| crystal | space group | system | functional | remark | defect formation energy [eV] |
|---|---|---|---|---|---|
| PbHCl | P63/mmc | neutral Vac_Cl center, 24-atom supercell, referenced to the pure elements | PBEsol | - | 2.94 |
| WTaS2Se2 | P3m1 | neutral Se_Ta center, 24-atom supercell, referenced to the pure elements | optB88-vdW | doubtful: it includes the strain energy of another functional's geometry | 4.96 |
| W4SeTe7 | Pm | neutral W vacancy (site 1 of 4), 24-atom cell, from the pure elements | optB88-vdW | doubtful: it includes the strain energy of another functional's geometry | 2.39 |
| TiMo2ReS8 | Pmm2 | neutral S-on-Mo antisite (site 2 of 2), 24-atom cell, from the pure elements | PBE+D3(BJ) | - | 4.29 |